Simulation summary

HfCo2B2 (I4/mmm) was studied in DFT (r2SCAN), where its V/N equals 10 Å³ per atom.
Within DFT (r2SCAN), trigonal Fe₅Sn (#164) is found to have a theoretical density of 8.38 g cm⁻³, a formation energy with respect to competing phases of 52 meV per atom, an E_coh of 4.37 eV/atom and a DOS at the Fermi level of 0.56 per eV per atom.